r²SCAN predicts that Sn substituting for Al (next to 6 Al, 1 Pt and 7 Rh) in Rh5PtAl6 (space group C2/m) (1 in 18) has a unit cell dimension a of 4.138 Å, a cell length b of 12.40 Å, a c-axis lattice parameter of 6.378 Å, a mean dopant–neighbour distance over the 14 closest atoms of 2.831 Å and a relative change in volume per atom of 1.646 %.
r²SCAN gives the point defect Ni_Fe in RuFeIr₆ (space group P4/mmm) (1 of 4 replaced) (remark: doubtful) a unit cell dimension a of 3.814 Å, a c-axis lattice parameter of 7.638 Å, a mean dopant–neighbour distance over the 12 closest atoms of 2.700 Å and a relative change in volume per atom of -0.341 %.
PBEsol gives La₈Ge₃Se₅ (space group R3̄m) a unit cell dimension a of 8.636 Å, a c-axis lattice parameter of 21.05 Å, a mass density of 6.316 g cm⁻³, an average nearest-neighbor distance of 3.030 Å and a mean interatomic distance between lanthanum and its 6 nearest neighbouring atoms of 3.049 Å.
r²SCAN gives the point defect Cl_Se in tetragonal Cu₂CdGeSe₄ (1 of 16 replaced) a unit cell dimension a of 5.762 Å, a c-axis lattice parameter of 11.22 Å, a mean dopant–neighbour distance over the 4 closest atoms of 2.621 Å and a relative change in volume per atom of 0.865 %.
r2SCAN+rVV10 gives Bi substituting for Pt (next to 6 Te) in VPt3Se6Te2 (space group P-3m1) (1 in 9) a unit cell dimension a of 3.715 Å, a c-axis lattice parameter of 23.45 Å, a mean dopant–neighbour distance over the 6 closest atoms of 2.983 Å and a relative change in volume per atom of 6.531 %.
r²SCAN gives ScGeSe (space group P4/nmm) a unit cell dimension a of 3.694 Å and a c-axis lattice parameter of 8.625 Å.
r2SCAN+D3(BJ) predicts that 6R-TaSe₂ has a unit cell dimension a of 3.465 Å and a c-axis lattice parameter of 37.87 Å. As measured, it has a = 3.46 Å (6R).
r²SCAN gives W7Ag (space group Cmmm) a unit cell dimension a of 3.173 Å, a cell length b of 4.449 Å, a c-axis lattice parameter of 18.18 Å, a mass density of 18.04 g cm⁻³, an average nearest-neighbor distance of 2.726 Å and a shortest interatomic distance of 2.719 Å.
r²SCAN gives the point defect Co_Ni in V₇Ni (space group Im3̄m) (1 of 4 replaced) a unit cell dimension a of 5.887 Å, a mean dopant–neighbour distance over the 8 closest atoms of 2.519 Å and a relative change in volume per atom of -0.179 %.
r²SCAN gives Nb₁₄VPt (space group P4/mmm) a unit cell dimension a of 6.535 Å and a c-axis lattice parameter of 6.530 Å.
r²SCAN gives V5P3N (space group P63/mcm) a unit cell dimension a of 6.828 Å and a c-axis lattice parameter of 5.066 Å. As measured, it has a = 6.88, c = 4.771 Å (filled Mn5Si3 type).
r²SCAN predicts that Y₂CSe (space group R3̄m) has a unit cell dimension a of 3.770 Å, a c-axis lattice parameter of 19.70 Å, a mass density of 5.522 g cm⁻³, an average nearest-neighbor distance of 2.644 Å and a mean interatomic distance between yttrium and its 3 nearest neighbouring atoms of 2.551 Å.